Q: What does HSE06 give for F on N's site next to Fe on Ga's site in wurtzite GaN (P63mc) (charge +1, spin 2, about Cs symmetry, nucleus: Ga with 4 N at 1.91 to 1.96 Å, 3.22 Å from the atom with the most spin, mean of 2 alike) (remark: the isotropic part lacks core polarization)?
A: The principal ⁶⁹Ga hyperfine value (smallest in size) is 13.8 MHz, the principal ⁶⁹Ga hyperfine value (middle in size) is 14.5 MHz and the principal ⁶⁹Ga hyperfine value (largest in size) is 17.5 MHz.